(100)-oriented MgO with a clean surface, ligand transfer O* + SOF2 → O-SOF* + F*, which hands F to a top Mg atom (originally bonded to 5 O), lateral cell area of 1.41 nm² / r2SCAN+rVV10 (remark: other bonds change too; the saddle may be that of another motion) / Bader charge on the reacting Mg atom in the transition state: 1.76 e / Bader charge on the reacting O atom in the transition state: -1.43 e / Bader charge on the reacting S atom in the transition state: 2.58 e / Bader charge on the reacting F atom in the transition state: -0.91 e